Simulation summary

With r2SCAN shifted to the HSE06 gap, we obtain for Ca2SiO3Cl2 in I4/m, tetragonal an optical absorption edge at 1 μm⁻¹ (direct transitions only) of 6.98 eV, a calculated absorption onset relative to the band gap of 0.29 eV, an optical absorption edge at 10 μm⁻¹ (direct transitions only) of 7.45 eV, an optical absorption coefficient for vertical transitions at a wavelength of 589 nm of 0.00 per μm and an ideal solar cell efficiency for a 0.5 μm thick absorber with direct absorption only of 0.0 %. Calculations on C17H13F4NO in P-1, triclinic with r2SCAN+rVV10 shifted to the HSE06 gap yield an optical absorption edge at 1 μm⁻¹ (direct transitions only) of 3.61 eV, a calculated absorption onset relative to the band gap of 0.01 eV, an optical absorption edge at 10 μm⁻¹ (direct transitions only) of 3.61 eV, an optical absorption coefficient for vertical transitions at a wavelength of 589 nm of 0.00 per μm and an ideal solar cell efficiency for a 0.5 μm thick absorber with direct absorption only of 0.9 %. Calculations on MgInNpCl6 in P-31c, trigonal with r2SCAN+rVV10 shifted to the HSE06 gap yield an optical absorption edge at 1 μm⁻¹ (direct transitions only) of 4.86 eV, a calculated absorption onset relative to the band gap of 1.03 eV, an optical absorption edge at 10 μm⁻¹ (direct transitions only) of 4.99 eV, an optical absorption coefficient for vertical transitions at a wavelength of 589 nm of 0.00 per μm and an ideal solar cell efficiency for a 0.5 μm thick absorber with direct absorption only of 0.0 %. Calculations on Ba3Sr9Al4O16F4 in P422 with r2SCAN shifted to the HSE06 gap yield an optical absorption edge at 1 μm⁻¹ (direct transitions only) of 6.51 eV, a calculated absorption onset relative to the band gap of 0.46 eV, an optical absorption edge at 10 μm⁻¹ (direct transitions only) of 7.07 eV, an optical absorption coefficient for vertical transitions at a wavelength of 589 nm of 0.00 per μm and an ideal solar cell efficiency for a 0.5 μm thick absorber with direct absorption only of 0.0 %. Calculations on K2TaF8 in P-1, triclinic with r2SCAN shifted to the HSE06 gap yield an optical absorption edge at 1 μm⁻¹ (direct transitions only) of 4.40 eV, a calculated absorption onset relative to the band gap of 0.02 eV, an optical absorption edge at 10 μm⁻¹ (direct transitions only) of 5.36 eV, an optical absorption coefficient for vertical transitions at a wavelength of 589 nm of 0.00 per μm and an ideal solar cell efficiency for a 0.5 μm thick absorber with direct absorption only of 0.0 %. Calculations on Dy2Zn(SO4)2(TeO3)2 in P-1 with r2SCAN shifted to the HSE06 gap (remark: 4f levels left out) yield an optical absorption edge at 1 μm⁻¹ (direct transitions only) of 5.96 eV, a calculated absorption onset relative to the band gap of 0.13 eV, an optical absorption edge at 10 μm⁻¹ (direct transitions only) of 5.98 eV, an optical absorption coefficient for vertical transitions at a wavelength of 589 nm of 0.00 per μm and an ideal solar cell efficiency for a 0.5 μm thick absorber with direct absorption only of 0.0 %. Calculations on LiIO2F2 in Cmcm, orthorhombic with r2SCAN shifted to the HSE06 gap yield an optical absorption edge at 1 μm⁻¹ (direct transitions only) of 6.12 eV, a calculated absorption onset relative to the band gap of 0.36 eV, an optical absorption edge at 10 μm⁻¹ (direct transitions only) of 6.18 eV, an optical absorption coefficient for vertical transitions at a wavelength of 589 nm of 0.00 per μm and an ideal solar cell efficiency for a 0.5 μm thick absorber with direct absorption only of 0.0 %. With r2SCAN shifted to the HSE06 gap, we obtain for BaGa4O7 in Pmn2_1, orthorhombic an optical absorption edge at 1 μm⁻¹ (direct transitions only) of 4.65 eV, a calculated absorption onset relative to the band gap of 0.07 eV, an optical absorption edge at 10 μm⁻¹ (direct transitions only) of 5.35 eV, an optical absorption coefficient for vertical transitions at a wavelength of 589 nm of 0.00 per μm and an ideal solar cell efficiency for a 0.5 μm thick absorber with direct absorption only of 0.0 %. Calculations on C40H32N2O2 in C2, monoclinic with r2SCAN+rVV10 shifted to the HSE06 gap yield an optical absorption edge at 1 μm⁻¹ (direct transitions only) of 2.90 eV, a calculated absorption onset relative to the band gap of 0.04 eV, an optical absorption edge at 10 μm⁻¹ (direct transitions only) of 3.83 eV, an optical absorption coefficient for vertical transitions at a wavelength of 589 nm of 0.00 per μm and an ideal solar cell efficiency for a 0.5 μm thick absorber with direct absorption only of 2.8 %. Calculations on Ba2OS in Cmc2_1, orthorhombic with r2SCAN+rVV10 shifted to the HSE06 gap yield an optical absorption edge at 1 μm⁻¹ (direct transitions only) of 3.55 eV, a calculated absorption onset relative to the band gap of 0.28 eV, an optical absorption edge at 10 μm⁻¹ (direct transitions only) of 4.01 eV, an optical absorption coefficient for vertical transitions at a wavelength of 589 nm of 0.00 per μm and an ideal solar cell efficiency for a 0.5 μm thick absorber with direct absorption only of 1.1 %. With r2SCAN+rVV10 shifted to the HSE06 gap, we obtain for NH4Li(NH3)4PNH2S3·NH3 in P-1, triclinic an optical absorption edge at 1 μm⁻¹ (direct transitions only) of 4.83 eV, a calculated absorption onset relative to the band gap of 0.35 eV, an optical absorption edge at 10 μm⁻¹ (direct transitions only) of 5.46 eV, an optical absorption coefficient for vertical transitions at a wavelength of 589 nm of 0.00 per μm and an ideal solar cell efficiency for a 0.5 μm thick absorber with direct absorption only of 0.0 %. Calculations on UO2(NO3)2·6H2O in Cmc21 with r2SCAN+rVV10 shifted to the HSE06 gap yield an optical absorption edge at 1 μm⁻¹ (direct transitions only) of 4.83 eV, a calculated absorption onset relative to the band gap of 0.01 eV, an optical absorption edge at 10 μm⁻¹ (direct transitions only) of 5.11 eV, an optical absorption coefficient for vertical transitions at a wavelength of 589 nm of 0.00 per μm and an ideal solar cell efficiency for a 0.5 μm thick absorber with direct absorption only of 0.0 %. With r2SCAN+rVV10 shifted to the HSE06 gap, we obtain for K2AgAuS2 in C2/m an optical absorption edge at 1 μm⁻¹ (direct transitions only) of 3.60 eV, a calculated absorption onset relative to the band gap of 0.54 eV, an optical absorption edge at 10 μm⁻¹ (direct transitions only) of 3.79 eV, an optical absorption coefficient for vertical transitions at a wavelength of 589 nm of 0.00 per μm and an ideal solar cell efficiency for a 0.5 μm thick absorber with direct absorption only of 0.8 %. Calculations on C10H12CuN4O4 in P2_1/c, monoclinic with r2SCAN+rVV10 shifted to the HSE06 gap yield an optical absorption edge at 1 μm⁻¹ (direct transitions only) of 4.21 eV, a calculated absorption onset relative to the band gap of 0.00 eV, an optical absorption edge at 10 μm⁻¹ (direct transitions only) of 4.21 eV, an optical absorption coefficient for vertical transitions at a wavelength of 589 nm of 0.00 per μm and an ideal solar cell efficiency for a 0.5 μm thick absorber with direct absorption only of 0.0 %. With r2SCAN+U shifted to the HSE06 gap, we obtain for LiMnGeO4 in Imma an optical absorption edge at 1 μm⁻¹ (direct transitions only) of 3.10 eV, a calculated absorption onset relative to the band gap of 0.18 eV, an optical absorption edge at 10 μm⁻¹ (direct transitions only) of 3.33 eV, an optical absorption coefficient for vertical transitions at a wavelength of 589 nm of 0.00 per μm and an ideal solar cell efficiency for a 0.5 μm thick absorber with direct absorption only of 3.2 %. Calculations on C7H8N2O3S in P-1 with r2SCAN+rVV10 shifted to the HSE06 gap yield an optical absorption edge at 1 μm⁻¹ (direct transitions only) of 4.56 eV, a calculated absorption onset relative to the band gap of 0.04 eV, an optical absorption edge at 10 μm⁻¹ (direct transitions only) of 4.96 eV, an optical absorption coefficient for vertical transitions at a wavelength of 589 nm of 0.00 per μm and an ideal solar cell efficiency for a 0.5 μm thick absorber with direct absorption only of 0.0 %. Calculations on KCu(HSeO3)2Cl in P2/c, monoclinic with r2SCAN shifted to the HSE06 gap yield an optical absorption edge at 1 μm⁻¹ (direct transitions only) of 3.72 eV, a calculated absorption onset relative to the band gap of 0.02 eV, an optical absorption edge at 10 μm⁻¹ (direct transitions only) of 5.58 eV, an optical absorption coefficient for vertical transitions at a wavelength of 589 nm of 0.00 per μm and an ideal solar cell efficiency for a 0.5 μm thick absorber with direct absorption only of 0.4 %. With r2SCAN shifted to the HSE06 gap, we obtain for NaRhP2O7 in P2_1, monoclinic an optical absorption edge at 1 μm⁻¹ (direct transitions only) of 3.70 eV, a calculated absorption onset relative to the band gap of 0.18 eV, an optical absorption edge at 10 μm⁻¹ (direct transitions only) of 4.33 eV, an optical absorption coefficient for vertical transitions at a wavelength of 589 nm of 0.00 per μm and an ideal solar cell efficiency for a 0.5 μm thick absorber with direct absorption only of 0.5 %. With r2SCAN+rVV10 shifted to the HSE06 gap, we obtain for CH5ClNO3PZn in P2_1/c, monoclinic an optical absorption edge at 1 μm⁻¹ (direct transitions only) of 6.92 eV, a calculated absorption onset relative to the band gap of 0.27 eV, an optical absorption edge at 10 μm⁻¹ (direct transitions only) of 7.28 eV, an optical absorption coefficient for vertical transitions at a wavelength of 589 nm of 0.00 per μm and an ideal solar cell efficiency for a 0.5 μm thick absorber with direct absorption only of 0.0 %. With r2SCAN shifted to the HSE06 gap, we obtain for Bi2TeO6 in Cmce an optical absorption edge at 1 μm⁻¹ (direct transitions only) of 3.53 eV, a calculated absorption onset relative to the band gap of 0.69 eV, an optical absorption edge at 10 μm⁻¹ (direct transitions only) of 4.12 eV, an optical absorption coefficient for vertical transitions at a wavelength of 589 nm of 0.00 per μm and an ideal solar cell efficiency for a 0.5 μm thick absorber with direct absorption only of 1.2 %. Calculations on RaCoTeO6 in C2, monoclinic with r2SCAN+U shifted to the HSE06 gap yield an optical absorption edge at 1 μm⁻¹ (direct transitions only) of 3.17 eV, a calculated absorption onset relative to the band gap of 0.02 eV, an optical absorption edge at 10 μm⁻¹ (direct transitions only) of 3.47 eV, an optical absorption coefficient for vertical transitions at a wavelength of 589 nm of 0.00 per μm and an ideal solar cell efficiency for a 0.5 μm thick absorber with direct absorption only of 2.9 %. With r2SCAN+U shifted to the HSE06 gap, we obtain for BaGa3Cr9O19 in P6_3mc, hexagonal an optical absorption edge at 1 μm⁻¹ (direct transitions only) of 3.91 eV, a calculated absorption onset relative to the band gap of 0.23 eV, an optical absorption edge at 10 μm⁻¹ (direct transitions only) of 4.87 eV, an optical absorption coefficient for vertical transitions at a wavelength of 589 nm of 0.00 per μm and an ideal solar cell efficiency for a 0.5 μm thick absorber with direct absorption only of 0.1 %. Calculations on TlNbO(P2O7) in P2_1/c, monoclinic with r2SCAN shifted to the HSE06 gap yield an optical absorption edge at 1 μm⁻¹ (direct transitions only) of 4.40 eV, a calculated absorption onset relative to the band gap of 0.26 eV, an optical absorption edge at 10 μm⁻¹ (direct transitions only) of 5.12 eV, an optical absorption coefficient for vertical transitions at a wavelength of 589 nm of 0.00 per μm and an ideal solar cell efficiency for a 0.5 μm thick absorber with direct absorption only of 0.0 %. Calculations on C10H8Hg2N6S4 in C2/c with r2SCAN+rVV10 shifted to the HSE06 gap yield an optical absorption edge at 1 μm⁻¹ (direct transitions only) of 4.01 eV, a calculated absorption onset relative to the band gap of 0.11 eV, an optical absorption edge at 10 μm⁻¹ (direct transitions only) of 4.16 eV, an optical absorption coefficient for vertical transitions at a wavelength of 589 nm of 0.00 per μm and an ideal solar cell efficiency for a 0.5 μm thick absorber with direct absorption only of 0.0 %. Calculations on FrCuF4 in P4/mbm, tetragonal with r2SCAN shifted to the HSE06 gap yield an optical absorption edge at 1 μm⁻¹ (direct transitions only) of 3.81 eV, a calculated absorption onset relative to the band gap of 0.13 eV, an optical absorption edge at 10 μm⁻¹ (direct transitions only) of 3.81 eV, an optical absorption coefficient for vertical transitions at a wavelength of 589 nm of 0.00 per μm and an ideal solar cell efficiency for a 0.5 μm thick absorber with direct absorption only of 0.2 %. With r2SCAN shifted to the HSE06 gap, we obtain for Rb2Al2O(PO4)2 in P-1 an optical absorption edge at 1 μm⁻¹ (direct transitions only) of 7.49 eV, a calculated absorption onset relative to the band gap of 0.78 eV, an optical absorption edge at 10 μm⁻¹ (direct transitions only) of 8.72 eV, an optical absorption coefficient for vertical transitions at a wavelength of 589 nm of 0.00 per μm and an ideal solar cell efficiency for a 0.5 μm thick absorber with direct absorption only of 0.0 %. With r2SCAN shifted to the HSE06 gap, we obtain for h-BN-type zinc oxide in P6_3/mmc, hexagonal an optical absorption edge at 1 μm⁻¹ (direct transitions only) of 2.82 eV, a calculated absorption onset relative to the band gap of 0.09 eV, an optical absorption edge at 10 μm⁻¹ (direct transitions only) of 3.90 eV, an optical absorption coefficient for vertical transitions at a wavelength of 589 nm of 0.00 per μm and an ideal solar cell efficiency for a 0.5 μm thick absorber with direct absorption only of 6.5 %. Calculations on SrPb2(BO3)2 in P-3 with r2SCAN+rVV10 shifted to the HSE06 gap yield an optical absorption edge at 1 μm⁻¹ (direct transitions only) of 4.53 eV, a calculated absorption onset relative to the band gap of 0.17 eV, an optical absorption edge at 10 μm⁻¹ (direct transitions only) of 4.71 eV, an optical absorption coefficient for vertical transitions at a wavelength of 589 nm of 0.00 per μm and an ideal solar cell efficiency for a 0.5 μm thick absorber with direct absorption only of 0.0 %. Calculations on CsAsOF4 in P2_1/c, monoclinic with r2SCAN shifted to the HSE06 gap yield an optical absorption edge at 1 μm⁻¹ (direct transitions only) of 6.60 eV, a calculated absorption onset relative to the band gap of 0.18 eV, an optical absorption edge at 10 μm⁻¹ (direct transitions only) of 7.36 eV, an optical absorption coefficient for vertical transitions at a wavelength of 589 nm of 0.00 per μm and an ideal solar cell efficiency for a 0.5 μm thick absorber with direct absorption only of 0.0 %. With r2SCAN+U shifted to the HSE06 gap, we obtain for Ba2CuMgMn2F14 in P-1, triclinic an optical absorption edge at 1 μm⁻¹ (direct transitions only) of 3.71 eV, a calculated absorption onset relative to the band gap of 0.02 eV, an optical absorption edge at 10 μm⁻¹ (direct transitions only) of 6.67 eV, an optical absorption coefficient for vertical transitions at a wavelength of 589 nm of 0.00 per μm and an ideal solar cell efficiency for a 0.5 μm thick absorber with direct absorption only of 0.5 %. Calculations on Mg6MnN5 in P63/mcm with r2SCAN shifted to the HSE06 gap yield an optical absorption edge at 1 μm⁻¹ (direct transitions only) of 3.24 eV, a calculated absorption onset relative to the band gap of 0.64 eV, an optical absorption edge at 10 μm⁻¹ (direct transitions only) of 3.62 eV, an optical absorption coefficient for vertical transitions at a wavelength of 589 nm of 0.00 per μm and an ideal solar cell efficiency for a 0.5 μm thick absorber with direct absorption only of 3.7 %. With r2SCAN+U shifted to the HSE06 gap, we obtain for NH4FeBP2O8(OH) in P21/c an optical absorption edge at 1 μm⁻¹ (direct transitions only) of 4.23 eV, a calculated absorption onset relative to the band gap of 0.06 eV, an optical absorption edge at 10 μm⁻¹ (direct transitions only) of 4.47 eV, an optical absorption coefficient for vertical transitions at a wavelength of 589 nm of 0.00 per μm and an ideal solar cell efficiency for a 0.5 μm thick absorber with direct absorption only of 0.0 %.